* ZnCN2 (I-42d): DFT (r2SCAN) first moment of the normalized zinc partial phonon density of states 176 cm-1, first moment of the normalized carbon partial phonon density of states 868 cm-1, first moment of the normalized nitrogen partial phonon density of states 609 cm-1
* Na2Sb4O7 (C2/c): DFT (r2SCAN) first moment of the normalized sodium partial phonon density of states 190 cm-1, first moment of the normalized antimony partial phonon density of states 160 cm-1, first moment of the normalized oxygen partial phonon density of states 408 cm-1
* Cs4PaO2(CO3)3 (C2/c): DFT (r2SCAN) first moment of the normalized cesium partial phonon density of states 59 cm-1, first moment of the normalized protactinium partial phonon density of states 122 cm-1, first moment of the normalized carbon partial phonon density of states 952 cm-1, first moment of the normalized oxygen partial phonon density of states 430 cm-1
* barium calcium copper nitride BaCa4Cu2N4 (P4/ncc): DFT (r2SCAN) first moment of the normalized barium partial phonon density of states 82 cm-1, first moment of the normalized calcium partial phonon density of states 213 cm-1, first moment of the normalized copper partial phonon density of states 178 cm-1, first moment of the normalized nitrogen partial phonon density of states 400 cm-1
* Cu2ZnSnS4 (Pmn21): DFT (r2SCAN) first moment of the normalized copper partial phonon density of states 115 cm-1, first moment of the normalized zinc partial phonon density of states 144 cm-1, first moment of the normalized tin partial phonon density of states 141 cm-1, first moment of the normalized sulfur partial phonon density of states 266 cm-1
* Y2P4O13 (C222_1): DFT (r2SCAN) first moment of the normalized yttrium partial phonon density of states 189 cm-1, first moment of the normalized phosphorus partial phonon density of states 651 cm-1, first moment of the normalized oxygen partial phonon density of states 519 cm-1
* Cu2Ga2TeSe3 (C2): DFT (r2SCAN) first moment of the normalized copper partial phonon density of states 120 cm-1, first moment of the normalized gallium partial phonon density of states 169 cm-1, first moment of the normalized tellurium partial phonon density of states 126 cm-1, first moment of the normalized selenium partial phonon density of states 160 cm-1
* Cs5As2Br12 (R-3m): r2SCAN+rVV10 first moment of the normalized cesium partial phonon density of states 53 cm-1, first moment of the normalized arsenic partial phonon density of states 156 cm-1, first moment of the normalized bromine partial phonon density of states 89 cm-1
* lanthanum cobalt oxide La3CoO6 (Cmc2_1): r2SCAN+U first moment of the normalized lanthanum partial phonon density of states 137 cm-1, first moment of the normalized cobalt partial phonon density of states 250 cm-1, first moment of the normalized oxygen partial phonon density of states 356 cm-1
* Ag2HgSnTe2Se2 (C2): r2SCAN+rVV10 first moment of the normalized silver partial phonon density of states 76 cm-1, first moment of the normalized mercury partial phonon density of states 55 cm-1, first moment of the normalized tin partial phonon density of states 131 cm-1, first moment of the normalized tellurium partial phonon density of states 107 cm-1, first moment of the normalized selenium partial phonon density of states 141 cm-1
* InSbSe (Pm): r2SCAN+rVV10 first moment of the normalized indium partial phonon density of states 119 cm-1, first moment of the normalized antimony partial phonon density of states 108 cm-1, first moment of the normalized selenium partial phonon density of states 141 cm-1
* Bi3ScS6 (P21/m): r2SCAN+rVV10 first moment of the normalized bismuth partial phonon density of states 79 cm-1, first moment of the normalized scandium partial phonon density of states 162 cm-1, first moment of the normalized sulfur partial phonon density of states 213 cm-1
* calcium vanadium fluoride Ca4VF10 (C2/m): r2SCAN+U first moment of the normalized calcium partial phonon density of states 231 cm-1, first moment of the normalized vanadium partial phonon density of states 213 cm-1, first moment of the normalized fluorine partial phonon density of states 277 cm-1
* Li4Ca(BO3)2 (Pnnm): DFT (r2SCAN) first moment of the normalized lithium partial phonon density of states 417 cm-1, first moment of the normalized calcium partial phonon density of states 231 cm-1, first moment of the normalized boron partial phonon density of states 899 cm-1, first moment of the normalized oxygen partial phonon density of states 476 cm-1
* sodium calcium iridium hydride NaCaIrH6 (F-43m): DFT (r2SCAN) first moment of the normalized sodium partial phonon density of states 173 cm-1, first moment of the normalized calcium partial phonon density of states 183 cm-1, first moment of the normalized iridium partial phonon density of states 123 cm-1, first moment of the normalized hydrogen partial phonon density of states 1149 cm-1
* WTeSe (P-6m2): r2SCAN+rVV10 first moment of the normalized tungsten partial phonon density of states 154 cm-1, first moment of the normalized tellurium partial phonon density of states 151 cm-1, first moment of the normalized selenium partial phonon density of states 192 cm-1
* calcium manganese selenide Ca5MnSe6 (C2/m): r2SCAN+rVV10 first moment of the normalized calcium partial phonon density of states 182 cm-1, first moment of the normalized manganese partial phonon density of states 101 cm-1, first moment of the normalized selenium partial phonon density of states 130 cm-1
* Pr2Zr2O7 (Fd-3m): DFT (r2SCAN) first moment of the normalized praseodymium partial phonon density of states 122 cm-1, first moment of the normalized zirconium partial phonon density of states 219 cm-1, first moment of the normalized oxygen partial phonon density of states 401 cm-1
* Fe2(SeO3)3 (P6_3/m): r2SCAN+U first moment of the normalized iron partial phonon density of states 243 cm-1, first moment of the normalized selenium partial phonon density of states 263 cm-1, first moment of the normalized oxygen partial phonon density of states 427 cm-1
* RbSc(SeO3)2 (P6_3mc): DFT (r2SCAN) first moment of the normalized rubidium partial phonon density of states 81 cm-1, first moment of the normalized scandium partial phonon density of states 275 cm-1, first moment of the normalized selenium partial phonon density of states 261 cm-1, first moment of the normalized oxygen partial phonon density of states 408 cm-1
* tetragonal Rb2TeBr6 (I4/m): r2SCAN+rVV10 first moment of the normalized rubidium partial phonon density of states 53 cm-1, first moment of the normalized tellurium partial phonon density of states 140 cm-1, first moment of the normalized bromine partial phonon density of states 87 cm-1
* magnesium aluminum telluride MgAl2Te4 (I-42m): r2SCAN+rVV10 first moment of the normalized magnesium partial phonon density of states 234 cm-1, first moment of the normalized aluminum partial phonon density of states 275 cm-1, first moment of the normalized tellurium partial phonon density of states 100 cm-1
* MnFeP4O12 (C2/c): r2SCAN+U first moment of the normalized manganese partial phonon density of states 187 cm-1, first moment of the normalized iron partial phonon density of states 207 cm-1, first moment of the normalized phosphorus partial phonon density of states 641 cm-1, first moment of the normalized oxygen partial phonon density of states 526 cm-1
* Cu2CdSnSe2S2 (C2): DFT (r2SCAN) first moment of the normalized copper partial phonon density of states 110 cm-1, first moment of the normalized cadmium partial phonon density of states 97 cm-1, first moment of the normalized tin partial phonon density of states 139 cm-1, first moment of the normalized selenium partial phonon density of states 151 cm-1, first moment of the normalized sulfur partial phonon density of states 257 cm-1